Computed values

When a Ga atom (bonded to 4 O; 2.62 Å from the defect) at interstitial H (charge -1; as H on metal; nearest metals Ga at 1.7 Å, In at 2.3 Å, Ga at 2.5 Å, Ga at 2.6 Å and Zn at 3.1 Å) in amorphous InGaZnO4 (cooled at 270 K/ps) is calculated with DFT-r2SCAN (remark: not checked against measurements; a learned potential made the glass; usually not the lowest form at this charge; without the cell's charged background, about 0.2 eV higher per unit of positive charge; with the core hole its sign may differ), the initial-state ΔBE(Ga 1s) vs. the Ga mean in the defect-free film is -0.22 eV and the change in the atom's initial-state Ga 1s binding energy on introducing the defect is -0.15 eV.
We ran DFT-r2SCAN on a Ga atom (bonded to 4 O; 2.78 Å from the defect) at interstitial H (charge -1; as a hydroxyl; nearest metals Ga at 2.4 Å, Ga at 2.5 Å, Ga at 2.5 Å, Ga at 2.8 Å and In at 2.9 Å) in amorphous indium gallium oxide with an atomic In:Ga ratio of 1:1 (remark: not checked against measurements; a learned potential made the glass; it may ionize in a larger cell; metals trap two of the electrons, and in HSE06 such forms are almost never as stable as charge +1; includes a lasting rearrangement of the glass; without the cell's charged background, about 0.2 eV higher per unit of positive charge; with the core hole its sign may differ) and found that its initial-state ΔBE(Ga 1s) vs. the Ga mean in the defect-free film is -0.12 eV and its change in the atom's initial-state Ga 1s binding energy on introducing the defect is 0.06 eV.